Calculated properties

[DFT-PBE] ordered W₀.₅Mo₀.₅Te₂, bismuth dopant on a molybdenum site in a sheet, 1-in-6 replacement: unit-cell edge length a = 3.533 Å, b = 6.455 Å, thickness between the outermost atoms = 4.207 Å, average distance from the dopant site to its 8 nearest neighbors = 3.154 Å, relative change in area per atom = 3.113 %
[DFT-PBEsol] GaSbTe₃, nanosheet: unit-cell edge length a = 4.092 Å, mean nearest-neighbour (NN) spacing = 2.874 Å, thickness between the outermost atoms = 6.992 Å, average distance d_avg from Ga to the 6 nearest atoms = 2.865 Å
[DFT-PBE] ordered PbTe₀.₅S₀.₅ (R-3m, rhombohedral): unit-cell edge length a = 4.441 Å, lattice parameter c = 21.78 Å, theoretical density = 7.687 g/cm^3, mean nearest-neighbour (NN) spacing = 3.092 Å, smallest interatomic separation = 3.038 Å
[DFT (LDA)] ordered Si₀.₅Ge₀.₂₅Sn₀.₂₅ (P-4m2, tetragonal), phosphorus dopant on a germanium site, doped at 1 in 8, biaxially strained by +2.4% in the (001) plane: unit-cell edge length a = 4.144 Å, lattice parameter c = 5.575 Å, average distance from the dopant site to its 4 nearest neighbors = 2.376 Å, lattice volume change on a per-atom basis = -0.970 %
[DFT-PBEsol] GaAlPSb (R3m), Sn substituting for Al, 1 in 7: unit-cell edge length a = 4.146 Å, lattice parameter c = 20.21 Å, average distance from the dopant site to its 4 nearest neighbors = 2.692 Å, lattice volume change on a per-atom basis = 2.104 %
[DFT-PBEsol] Ba₂HF₃ (R3m, rhombohedral): unit-cell edge length a = 4.369 Å, lattice parameter c = 21.38 Å
[DFT-PBE] YCu, (110) thin film, approximately 7 Å thick: unit-cell edge length a = 3.477 Å, b = 4.917 Å, mean nearest-neighbour (NN) spacing = 2.930 Å, thickness between the outermost atoms = 4.921 Å
[DFT (LDA)] ordered Cd₀.₅Hg₀.₅Se₀.₅Te₀.₅ (P3m1, trigonal): unit-cell edge length a = 4.419 Å, lattice parameter c = 7.232 Å
[DFT-PBEsol] Ta₆AlSiC₄ (P-6m2, hexagonal): unit-cell edge length a = 3.093 Å, lattice parameter c = 18.60 Å
[DFT-PBEsol] Pt5InP (P4/mmm): unit-cell edge length a = 3.947 Å, lattice parameter c = 6.980 Å; vs experiment: a = 3.93, c = 6.95 Å (tetragonal)
[DFT-PBEsol] Ge3Si2C (P3m1), Al substituting for Ge (site 2 of 3), 8.33% Al: unit-cell edge length a = 3.690 Å, lattice parameter c = 9.264 Å, average distance from the dopant site to its 4 nearest neighbors = 2.370 Å, lattice volume change on a per-atom basis = -0.081 %
[DFT-PBEsol] MgZnO2 (P-4m2), Ga substituting for Zn, 25% Ga: unit-cell edge length a = 3.262 Å, lattice parameter c = 4.527 Å, average distance from the dopant site to its 4 nearest neighbors = 1.916 Å, lattice volume change on a per-atom basis = 1.865 %